DFT results

Q: What does BEEF-vdW give for HfSnPtSeS5 (P1, #1)?
A: The enthalpy of formation is -0.74 eV atom⁻¹.